First-principles data

TaZrSe4 (space group C2/c)
functional: optB88-vdW
remark: doubtful: it includes the strain energy of another functional's geometry
ΔH_f: -1.10 eV/atom

monoclinic PdPtTe4 (space group No. 14), (001) surface plane, t_film = 9.9 Å
functional: DFT (PBEsol)
γ_surf: 0.43 J/m^2

trigonal CN2Ti3 (space group No. 164)
functional: PET-OMAD-S (machine-learned potential)
lowest zone-center optical phonon frequency (negative if imaginary): 189.7 cm^-1

trigonal CHf2N2Zr (space group No. 156)
functional: DFT-LDA
density of states N(E) averaged over approximately E_F ± 0.4 eV: 0.282 states/eV per atom

trigonal Hg2S2SeZn (space group No. 156), (11-20) surface plane, t_film = 8.3 Å
functional: DFT-LDA
E_vac − E_CBM: 4.78 eV

tetragonal AlAs2Ga2P (space group No. 119), (100) surface plane, t_film = 7.9 Å
functional: DFT (r2SCAN)
E_vac − E_CBM: 4.10 eV

LuN (space group Fm-3m), (001) surface, 4.7 Å film
functional: DFT-LDA
remark: doubtful: it includes the strain energy of another functional's geometry
γ_surf: 1.45 J/m^2

monoclinic ordered CdTe0.5Se0.5 (space group No. 8)
functional: DFT (PBE)
ΔH_f: -0.52 eV/atom